First-principles data

We ran BEEF-vdW on rev-vdW-DF2 geometries on an ordered monolayer of the alcohol C8H18O (R-OH → RO* + H*, R = octyl, H* on a surface anion) on bare m-WO₃(001) surface (remark: this kind of calculation missed its lab check; at one density or more, protons moved, so the layer isn't quite the equation's product) and found that its packing density with the lowest energy per molecule (out of 1.84 and 3.69) is 1.84 molecules/nm².

When an ordered monolayer of the alkyne C10H18 (R-C≡CH → RCC* + ½ H2, R = octyl) on unmodified copper (111) is calculated with rev-vdW-DF2 (remark: this kind of calculation missed its lab check), the packing density with the lowest energy per molecule (out of 3.64, 4.55 and 5.21) is 3.64 molecules/nm².

We ran r2SCAN+rVV10 on rev-vdW-DF2 geometries on an ordered monolayer of the phosphonic acid C11H25O3P (R-PO(OH)2 → RPO3H* + H*, R = undecyl, H* on a surface anion) on bare m-HfO₂(001) surface (remark: this kind of calculation missed its lab check; at one density or more, includes a rearrangement of the surface; at one density or more, protons moved, so the layer isn't quite the equation's product) and found that its packing density with the lowest energy per molecule (out of 2.53 and 3.79) is 2.53 molecules/nm².

We ran BEEF-vdW on rev-vdW-DF2 geometries on an ordered monolayer of the carboxylic acid C12H22O2 (R-COOH → RCOO* + H*, R = undec-10-enyl, H* on a surface anion) on adsorbate-free Cu₂O(111) (remark: this kind of calculation missed its lab check; a non-stoichiometric surface may be more stable; at one density or more, not every molecule is bonded to the surface; at one density or more, protons moved, so the layer isn't quite the equation's product; at one density or more, includes a rearrangement of the surface) and found that its packing density with the lowest energy per molecule (out of 3.23 and 4.84) is 3.23 molecules/nm².

We ran BEEF-vdW on rev-vdW-DF2 geometries on an ordered monolayer of the phosphonic acid C4H11O3P (R-PO(OH)2 → RPO3H* + H*, R = butyl, H* on a surface anion) on pristine α-Al₂O₃(0001) (remark: this kind of calculation missed its lab check; at one density or more, protons moved, so the layer isn't quite the equation's product; at one density or more, includes a rearrangement of the surface) and found that its packing density with the lowest energy per molecule (out of 2.56, 3.41 and 5.11) is 2.56 molecules/nm².

We ran BEEF-vdW on rev-vdW-DF2 geometries on an ordered monolayer of the carboxylic acid C13H26O2 (R-COOH → RCOO* + ½ H2, R = dodecyl) on unmodified cobalt (0001) (remark: this kind of calculation missed its lab check) and found that its packing density with the lowest energy per molecule (out of 3.81, 4.76 and 5.44) is 3.81 molecules/nm².

When an ordered monolayer of the phosphonic acid C12H24F3O3P (R-PO(OH)2 → RPO3H* + ½ H2, R = 12,12,12-trifluorododecyl) on unmodified tungsten (110) is calculated with rev-vdW-DF2 (remark: this kind of calculation missed its lab check), the packing density with the lowest energy per molecule (out of 3.54, 4.04 and 4.72) is 4.72 molecules/nm².

We ran r2SCAN+rVV10 on rev-vdW-DF2 geometries on an ordered monolayer of the phosphonic acid C8H19O3P (R-PO(OH)2 → RPO3H* + ½ H2, R = octyl) on unmodified gold (111) (remark: this kind of calculation missed its lab check; without the herringbone reconstruction) and found that its packing density with the lowest energy per molecule (out of 3.43, 3.92 and 4.58) is 4.58 molecules/nm².

When an ordered monolayer of the thiol C11H24OS (R-SH → RS* + ½ H2, R = 11-hydroxyundecyl) on bare TiN(100) is calculated with rev-vdW-DF2 (remark: this kind of calculation missed its lab check), the packing density with the lowest energy per molecule (out of 3.2, 3.74 and 4.48) is 4.48 molecules/nm².

We ran rev-vdW-DF2 on an ordered monolayer of the carboxylic acid C9H18O2 (R-COOH → RCOO* + H*, R = octyl, H* on a surface anion) on adsorbate-free anatase TiO₂(101) (remark: this kind of calculation missed its lab check; at one density or more, protons moved, so the layer isn't quite the equation's product) and found that its packing density with the lowest energy per molecule (out of 2.58, 3.45 and 5.17) is 2.58 molecules/nm².

We ran BEEF-vdW on rev-vdW-DF2 geometries on an ordered monolayer of the thiol C18H38S (R-SH → RS* + ½ H2, R = octadecyl) on unmodified molybdenum (110) (remark: this kind of calculation missed its lab check) and found that its packing density with the lowest energy per molecule (out of 3.58, 4.09 and 4.77) is 3.58 molecules/nm².

We ran rev-vdW-DF2 on an ordered monolayer of the alcohol C18H38O (R-OH → RO* + ½ H2, R = octadecyl) on bare Ru(0001) (remark: this kind of calculation missed its lab check) and found that its packing density with the lowest energy per molecule (out of 3.97, 4.54 and 5.29) is 3.97 molecules/nm².